Within r²SCAN, Sn4AuAg (space group #10) is found to have a volume of 25.4 Å³ per atom.

C3H16N6O2S3 (space group #15) was studied in r²SCAN+rVV10, where its volume equals 9.4 Å³ per atom.

Within r²SCAN+U, Np2K3O5F2 (space group #63) is found to have a volume of 17.5 Å³ per atom.

Within r²SCAN, Ir6Sc3Si5 (space group #59) is found to have a volume of 15.1 Å³ per atom.

AgTbSe2 (space group #109) was studied in r²SCAN, where its volume equals 24.9 Å³ per atom.

IrRhLa4Se2 (space group #10) was studied in r²SCAN+rVV10, where its volume equals 27.4 Å³ per atom.

Pd2AcBaP2 (space group #164) was studied in r²SCAN, where its volume equals 23.7 Å³ per atom.

TaPr2KO6 (space group #12) was studied in r²SCAN, where its volume equals 15.5 Å³ per atom.

Within r²SCAN, Al4Mg8Ca (space group #139) is found to have a volume of 21.5 Å³ per atom.

Within r²SCAN, Nb3Mn8Si (space group P3m1) is found to have a volume of 13.8 Å³ per atom.

Au3PdBa2 (space group #25) was studied in r²SCAN, where its volume equals 27.9 Å³ per atom.

Within r²SCAN, CuRa2Si2O7 (space group #113) is found to have a volume of 16.0 Å³ per atom.

Within r²SCAN, PdPtCu2 (space group P4/mmm) is found to have a volume of 13.3 Å³ per atom.

Within r²SCAN+rVV10, PbCdInBr5 (space group C2/c) is found to have a volume of 35.8 Å³ per atom.

Within r²SCAN, ZnCu3 (space group #44) is found to have a volume of 11.9 Å³ per atom.

Ru3La2Ge5 (space group #72) was studied in r²SCAN, where its volume equals 18.7 Å³ per atom.